DFT results

Q: What does PBEsol ΔSCF on r2SCAN+rVV10 geometries give for an O atom (bonded to H and C) of intact adsorbed acetylacetone (enol) on bare Si(100) p(2×2) surface with tilted dimers (at a coverage of 0.85/nm²) (remark: at best metastable, as a reacted form is lower)?
A: The O 1s BE (vs. E_vac of the adsorbate-free surface, one-point calibration to experiment) is 537.05 eV.

Q: What does optB88-vdW//rev-vdW-DF2 give for the H-loss step SiH2N(CH3)2* → SiHN(CH3)2* + H* on the ScSi(010) slab (Sc/Si-terminated, bulk cell edges c < a < b) (remark: not checked against measurements; the program warned about an electronic state)?
A: The surface reaction energy ΔE, each adsorbate in its own cell is -0.15 eV.